{"formula": "bare W(110)", "case": "reaction [C7H5O2]* + Hf(NMe2)4 → NMe2* + [C7H5O2]Hf(NMe2)3* (Hf(NMe2)4 = tetrakis(dimethylamido)hafnium) at a full inhibitor layer of benzoic acid (bound by PhCOOH → C7H5O2* + ½ H2; 2.0 per nm²), 1.48 nm² cell", "xc": "optB88-vdW//r2SCAN+rVV10", "remark": "not checked against measurements", "apparent barrier (transition state vs. separated reactants) [eV]": 1.51, "barrier height measured from the adsorbed state [eV]": 2.57, "final-state energy with products adsorbed, relative to reactants at infinite separation [eV]": -0.42}
{"formula": "clean Ru(0001) surface", "case": "reaction HfCp(NMe2)3 → C11H22HfN3* + H* (by C-H scission; HfCp(NMe2)3 = (cyclopentadienyl)tris(dimethylamido)hafnium) at a full inhibitor layer of octylphosphonic acid (bound by OctPO3H2 → PC8H18O3* + ½ H2; 5.7 per nm²), simulation cell cross-section 1.57 nm²", "xc": "r2SCAN+rVV10", "remark": "not checked against measurements; a structure isn't fully relaxed; a surface atom is drawn up, over an unknown barrier; from a constrained structure, not a true saddle", "apparent barrier (transition state vs. separated reactants) [eV]": 8.55, "barrier height measured from the adsorbed state [eV]": 9.05, "ΔETS = ETS(with inhibitor) − ETS(without inhibitor), best site on each surface [eV]": 11.61}